DFT results

bare β-Ga2O3 (010) surface, C atom (bonded to 2 C and O) of intact adsorbed hexafluoroacetylacetone (enol), coverage 0.73 × 10¹⁴ cm⁻² by r²SCAN+rVV10 (remark: the surface is metastable, as it has a lower form; at best metastable, as a reacted form is lower; a bond of the surface opens) → smallest bond length d(C–C) 1.33 angstrom, longest C–C bond 1.50 angstrom, carbon–oxygen bond length 1.37 angstrom, Δz above the uppermost heavy atom of the adsorbate-free surface 2.2 angstrom
hydroxylated m-ZrO2(-111) slab with 4.5 bridge-bonded OH per nm² of surface, C atom (bonded to 2 C and 2 Co) of intact adsorbed dicobalt hexacarbonyl tert-butylacetylene, coverage 0.75 × 10¹⁴ cm⁻² by r²SCAN+rVV10 (remark: at best metastable, as a reacted form is lower) → smallest bond length d(C–C) 1.34 angstrom, longest C–C bond 1.50 angstrom, carbon–cobalt bond length 1.97 angstrom, Δz above the uppermost heavy atom of the adsorbate-free surface 3.1 angstrom
bare AlN(10-10), C atom (in C4F3; bonded to 2 C, and to N of the surface) of reacted hexafluorobutadiene (split into 3 × F (on Al) and C4F3 (on Al and N)), coverage 1.08 per nm² by r²SCAN+rVV10 (remark: other products may be lower) → smallest bond length d(C–C) 1.45 angstrom, longest C–C bond 1.54 angstrom, adsorbate–substrate bond distance d(C–N) 1.30 angstrom, Δz above the uppermost heavy atom of the adsorbate-free surface 1.2 angstrom
bare diamond(100), with symmetric dimers (2×1), surface C atom (bonded to 3 C, and to Al of the adsorbate; 0.1 Å above the adsorbate-free surface's top heavy atom) beside reacted AlMe2Cl (split into CH2AlCl (on C), CH3 (on C) and H (on C)), coverage 0.99 × 10¹⁴ cm⁻² by r²SCAN+rVV10 (remark: other products may be lower) → smallest bond length d(C–C) 1.52 angstrom, longest C–C bond 1.65 angstrom, substrate–adsorbate bond distance d(C–Al) 1.96 angstrom